We ran r2SCAN+rVV10 shifted to the HSE06 gap on Br6 Fr2 Zr1 in Fm-3m and found that its energy at which direct absorption first reaches 10 per micrometre is 4.18 eV, its linear absorption coefficient (direct transitions, 589 nm) is 0.00 per μm and its ideal solar conversion efficiency of a 0.5 micron thick PV cell without phonon-assisted absorption is 0.0 %.

We ran r2SCAN shifted to the HSE06 gap on Li4Ag3CaF12 in Im-3 and found that its energy at which direct absorption first reaches 10 per micrometre is 3.89 eV, its linear absorption coefficient (direct transitions, 589 nm) is 0.00 per μm and its ideal solar conversion efficiency of a 0.5 micron thick PV cell without phonon-assisted absorption is 0.5 %.

When Ca1 Cl8 Li6 in Fm-3m is calculated with r2SCAN shifted to the HSE06 gap, the energy at which direct absorption first reaches 10 per micrometre is 7.62 eV, the linear absorption coefficient (direct transitions, 589 nm) is 0.00 per μm and the ideal solar conversion efficiency of a 0.5 micron thick PV cell without phonon-assisted absorption is 0.0 %.

We ran r2SCAN+rVV10 shifted to the HSE06 gap on Br6 Cs2 Li1 Np1 in Fm-3m and found that its energy at which direct absorption first reaches 10 per micrometre is 4.83 eV, its linear absorption coefficient (direct transitions, 589 nm) is 0.00 per μm and its ideal solar conversion efficiency of a 0.5 micron thick PV cell without phonon-assisted absorption is 0.1 %.

We ran r2SCAN shifted to the HSE06 gap + spin-orbit coupling on Cl10 K4 O1 Os2 in I4/mmm and found that its energy at which direct absorption first reaches 10 per micrometre is 1.93 eV and its ideal solar conversion efficiency of a 0.5 micron thick PV cell without phonon-assisted absorption is 28.6 %.

We ran r2SCAN shifted to the HSE06 gap on O6 Sn1 Sr2 Ti1 in Fm-3m and found that its energy at which direct absorption first reaches 10 per micrometre is 5.34 eV, its linear absorption coefficient (direct transitions, 589 nm) is 0.00 per μm and its ideal solar conversion efficiency of a 0.5 micron thick PV cell without phonon-assisted absorption is 0.0 %.

When Ca1 Ge1 Ir1 O5 in C2/c is calculated with r2SCAN shifted to the HSE06 gap, the energy at which direct absorption first reaches 10 per micrometre is 1.60 eV and the ideal solar conversion efficiency of a 0.5 micron thick PV cell without phonon-assisted absorption is 29.2 %.

We ran r2SCAN+rVV10 shifted to the HSE06 gap on LiIn3Cl6 in Fm-3m and found that its energy at which direct absorption first reaches 10 per micrometre is 4.78 eV, its linear absorption coefficient (direct transitions, 589 nm) is 0.00 per μm and its ideal solar conversion efficiency of a 0.5 micron thick PV cell without phonon-assisted absorption is 0.0 %.